When the reaction AlH3(NMe3) → AlH3* + NMe3 (AlH3(NMe3) = trihydrido(trimethylamine)aluminium) at a full inhibitor layer of (dimethylamino)trimethylsilane (bound by SiMe3(NMe2) + H* → SiC3H9* + C2H7N; 0.7 per nm²) on methylated amorphous SiO$_{2}$ with 2.8 Si-CH$_{3}$/nm² and 1.4 OH/nm² (model of SiOCH) (1.45 nm² cell) is calculated with optB88-vdW//r²SCAN+rVV10 (remark: not checked against measurements; one patch of a glass that a learned potential made; the slab may have a lower form), the reaction energy with the products still adsorbed, referenced to the separated reactants is 0.02 eV and the energy of the separated products relative to the separated reactants is 0.53 eV.
When the reaction [C6H6N]* + MoO2Cl2 → Cl* + [C6H6N]MoO2Cl at a full inhibitor layer of aniline (bound by aniline → C6H6N* + ½ H2; 3.7 per nm²) on bare Cu(110) (1.08 nm² cell) is calculated with optB88-vdW//r²SCAN+rVV10 (remark: not checked against measurements), the energy of the separated products relative to the separated reactants is -0.14 eV.
When the reaction SiH3(NSi2H6) → SiH2(NSi2H6)* + H* at a full inhibitor layer of butanethiol (bound by BuSH → C4H9S* + ½ H2; 6.1 per nm²), less one molecule per cell, on bare (110) face of tungsten (1.48 nm² cell) is calculated with optB88-vdW//r²SCAN+rVV10 (remark: not checked against measurements; other bonds change too; the reference layer relaxed to a lower form), the reaction energy with the products still adsorbed, referenced to the separated reactants is -1.65 eV.
We ran rev-vdW-DF2//r²SCAN+rVV10 on the reaction Ru(C6H6)(chd·H)* + H2 → Ru(chd·H)(H2)* + C6H6 on amorphous MoO3 with 4.1 OH per nm² (a model of molybdenum's native oxide), carrying the product of O-H* + Ru(C6H6)(chd) → O-Ru(C6H6)(chd·H)* (1.46 nm² cell) (remark: not checked against measurements; one patch of a glass that a learned potential made; the precursor's own reaction is doubtful) and found that its energy of the separated products relative to the separated reactants is 0.82 eV.
When the reaction SiMe2(C2H4CF3)(NMe2) → SiMe2(C2H4CF3)* + NMe2* (SiMe2(C2H4CF3)(NMe2) = (dimethylamino)dimethyl(3,3,3-trifluoropropyl)silane) on clean (100) surface of TiN (1.16 nm² cell) is calculated with optB88-vdW//r²SCAN+rVV10 (remark: not checked against measurements), the reaction energy with the products still adsorbed, referenced to the separated reactants is -0.56 eV.
When the reaction C2H5S* → C2H5* + S* at a full inhibitor layer of diethyl disulfide (bound by Et2S2 → 2 C2H5S*; 2.5 per nm²) on bare (0001) face of ruthenium (1.57 nm² cell) is calculated with rev-vdW-DF2//r²SCAN+rVV10 (remark: r2SCAN+rVV10 missed its lab check on layers' densities and losses; the products may lie far above their lowest places), the reaction energy to the adsorbed products is 0.03 eV.
We ran rev-vdW-DF2//r²SCAN+rVV10 on the reaction O-H* + Hf(NMe2)4 → O-Hf(NMe2)3* + HNMe2 (Hf(NMe2)4 = tetrakis(dimethylamido)hafnium) at a full inhibitor layer of benzoic acid (bound by PhCOOH + OH* → C7H5O2* + H2O; 5.0 per nm²), less one molecule per cell, on amorphous HfO2 with 6.7 OH per nm² (1.19 nm² cell) (remark: not checked against measurements; a surface atom is drawn up, over an unknown barrier; one patch of a glass that a learned potential made; the inhibitors move aside, over an unknown barrier) and found that its reaction energy with the products still adsorbed, referenced to the separated reactants is 1.47 eV.
When the reaction N-H* + Ir(MeCp)(chd) → N-Ir(MeCp)(chd·H)* (Ir(MeCp)(chd) = (1,3-cyclohexadiene)(methylcyclopentadienyl)iridium) on amorphous Si3N4 with 4.3 NH2 and 4.3 NH per nm² (1.16 nm² cell) is calculated with HSE06-D3(BJ)//r²SCAN+rVV10 (remark: not checked against measurements; its edge-sharing tetrahedra may be unusually reactive; one patch of a glass that a learned potential made; the slab has a lower form), the reaction energy to the adsorbed products relative to the separated reactants (annealed surface) is 0.01 eV.
When the reaction CoCp(CO)2 → C7H4CoO2* + H* (by C-H scission; CoCp(CO)2 = dicarbonyl(cyclopentadienyl)cobalt) on bare (110) face of molybdenum (1.12 nm² cell) is calculated with rev-vdW-DF2//r²SCAN+rVV10 (remark: not checked against measurements), the reaction energy with the products still adsorbed, referenced to the separated reactants is -4.40 eV.
We ran HSE06-D3(BJ)//r²SCAN+rVV10 on the reaction Si-H* + MoCl5 → Si-Cl* + MoHCl4 on Si$_{0.5}$Ge$_{0.5}$(100)-(2×1) slab with one H adsorbed on each atom of the surface dimers (1.22 nm² cell) (remark: not checked against measurements; one random arrangement of the alloy) and found that its reaction energy with the products still adsorbed, referenced to the separated reactants is -1.24 eV, its energy of the separated products relative to the separated reactants is -0.38 eV and its byproduct desorption energy, E$_{des}$ is 0.86 eV.
When the reaction O-[C6H12BO2]* + MoCl5 → O-MoCl4* + [C6H12BO2]Cl at a full inhibitor layer of pinacolborane (bound by HBpin + H* → BC6H12O2* + H2; 2.7 per nm²), less one molecule per cell, on a-Al$_{2}$O$_{3}$ with a surface OH coverage of 7.2 per nm² (1.11 nm² cell) is calculated with rev-vdW-DF2//r²SCAN+rVV10 (remark: not checked against measurements; one patch of a glass that a learned potential made; the slab has a lower form), the reaction energy with the products still adsorbed, referenced to the separated reactants is -0.46 eV and the energy of the separated products relative to the separated reactants is -0.06 eV.